Simulation summary

We ran r2SCAN+rVV10 on FeSi₈As₇S₈ (P1) and found that its volume is 22.2 Å3/atom.